Task: estimate the r²SCAN, of the electrons alone result for Ca2Ag2Sn2Te5 (space group P3m1, trigonal).
Answer: refractive index 3.720 and birefringence 0.695

Task: estimate the r²SCAN, of the electrons alone, at long wavelengths result for Li5H4F (space group R3m, rhombohedral).
Answer: refractive index 1.651 and birefringence 0.020